low-density a-InGaZnO4 model with ρ = 5.24 g·cm⁻³, O atom (bonded to 2 In and 1 Zn at 2.00 to 2.08 Å), defect-free, quenched sample 8 by DFT-r2SCAN (remark: such values missed their lab check; a learned potential made the glass) => nuclear quadrupole coupling constant C_Q of ¹⁷O 6.03 MHz, electric field gradient asymmetry parameter 0.37